[DFT (PBEsol)] Ti6O [P-31m, No. 162], +2% equibiaxial strain in (11-20), other strain components zero: lowest optical phonon frequency at Γ (imaginary shown as negative) = 138.6 cm^-1
[DFT-LDA] CaCdO2 [P4/mmm, No. 123]: lowest optical phonon frequency at Γ (imaginary shown as negative) = 139.4 cm^-1
[PET-MAD-S 1.6 (machine-learned potential)] TaMoCN [P-3m1]: lowest optical phonon frequency at Γ (imaginary shown as negative) = 86.72 cm^-1
[DFT (PBEsol)] Mn3Pt2 [P4/mmm, No. 123], -2% [100] uniaxial strain (remark: not the ground state; doubtful): lowest optical phonon frequency at Γ (imaginary shown as negative) = 48.93 cm^-1
[HSEsol] Cs2NaZnF6 [Fm-3m, No. 225], at p = 8 GPa: lowest optical phonon frequency at Γ (imaginary shown as negative) = -383.1 cm^-1
[vdW-DF3-opt1] hcp Pd [P6_3/mmc, No. 194]: lowest optical phonon frequency at Γ (imaginary shown as negative) = 69.90 cm^-1
[rVV10] PbSe [P3m1, No. 156]: lowest optical phonon frequency at Γ (imaginary shown as negative) = 107.2 cm^-1
[MACE-MPA-0 (machine-learned potential)] BeMg3O4 [I-42m, No. 121]: lowest optical phonon frequency at Γ (imaginary shown as negative) = 267.3 cm^-1